DFT results

- Sc6AlInN8 (space group Pm): PET-OMat-S+D3(BJ) (machine-learned potential) transverse speed of sound in a polycrystal 5.337 km/s, elastic Debye temperature 789.2 K
- Cd3Se2Te2Zn (space group Fmm2): PET-MAD-S 1.6 (machine-learned potential) transverse speed of sound in a polycrystal 1.749 km/s, elastic Debye temperature 187.4 K
- LuN4Y3 (space group Pm-3m): PET-MAD-S 1.6 (machine-learned potential) transverse speed of sound in a polycrystal 4.211 km/s, elastic Debye temperature 567.2 K
- Fe2S3Te (space group Pm): SevenNet-l3i5 (machine-learned potential) transverse speed of sound in a polycrystal 2.981 km/s, elastic Debye temperature 397.6 K
- Ga3InTe8Zn2 (space group C2): PET-MAD-S 1.6 (machine-learned potential) transverse speed of sound in a polycrystal 1.934 km/s, elastic Debye temperature 202.0 K
- Al4B2O (space group Cm): MACE-MPA-0 (machine-learned potential) transverse speed of sound in a polycrystal 3.505 km/s, elastic Debye temperature 478.0 K
- Al2Ga2MgZnO8 (space group Imm2): DFT-PBEsol transverse speed of sound in a polycrystal 4.267 km/s, elastic Debye temperature 659.5 K
- NNa3O6P2 (space group Imm2): DFT-PBEsol transverse speed of sound in a polycrystal 2.090 km/s, elastic Debye temperature 284.0 K
- AlGaAsSb (space group Pm): DFT-r2SCAN transverse speed of sound in a polycrystal 2.861 km/s, elastic Debye temperature 319.0 K
- Cl2Cs2F4Si (space group I4/mmm): SevenNet-l3i5 (machine-learned potential) (remark: doubtful: it relaxed to a cell whose proportions differ from the given one's by over 8%) transverse speed of sound in a polycrystal 1.297 km/s, elastic Debye temperature 147.5 K
- Au2In2SbSn (space group Amm2): MACE-MPA-0 (machine-learned potential) transverse speed of sound in a polycrystal 1.001 km/s, elastic Debye temperature 114.5 K
- Cd3S3TeZn (space group R3m): Stillinger-Weber (force field) transverse speed of sound in a polycrystal 2.590 km/s, elastic Debye temperature 290.9 K
- Ge2O8SiSn (space group Imm2): MACE-MPA-0+D3(BJ) (machine-learned potential) transverse speed of sound in a polycrystal 4.605 km/s, elastic Debye temperature 712.1 K
- CoPdNi4Si12 (space group Cmmm): PET-OMat-S (machine-learned potential) transverse speed of sound in a polycrystal 2.878 km/s, elastic Debye temperature 404.6 K
- GeO6SnZn2 (space group C2/m): DFT-PBEsol transverse speed of sound in a polycrystal 3.394 km/s, elastic Debye temperature 498.5 K
- InGa3N4 (space group P-43m): GFN1-xTB (tight binding) transverse speed of sound in a polycrystal 2.817 km/s, elastic Debye temperature 390.0 K
- Ge8NbTi2V (space group C222): SevenNet-l3i5 (machine-learned potential) transverse speed of sound in a polycrystal 2.856 km/s, elastic Debye temperature 376.8 K
- AlGaNP (space group P222_1): DFT-PBE transverse speed of sound in a polycrystal 4.117 km/s, elastic Debye temperature 546.0 K
- Co3NiRh (space group Imm2): MACE-MPA-0 (machine-learned potential) transverse speed of sound in a polycrystal 3.319 km/s, elastic Debye temperature 484.1 K
- Ca2TiSnO6 (space group R3): rigid-ion Morse (force field) transverse speed of sound in a polycrystal 3.926 km/s, elastic Debye temperature 556.9 K
- AlCo2Fe3Ni2 (space group I4mm): EAM (force field) transverse speed of sound in a polycrystal 2.756 km/s, elastic Debye temperature 403.2 K
- CrF6V (space group R-3): CHGNet 0.3.0 (machine-learned potential) transverse speed of sound in a polycrystal 2.519 km/s, elastic Debye temperature 351.3 K
- Cs2HgSTe (space group Pmc2_1): PET-MAD-S 1.6 (machine-learned potential) transverse speed of sound in a polycrystal 1.059 km/s, elastic Debye temperature 100.9 K
- BaSrOI2 (space group Ima2): MACE-MPA-0 (machine-learned potential) transverse speed of sound in a polycrystal 1.396 km/s, elastic Debye temperature 142.5 K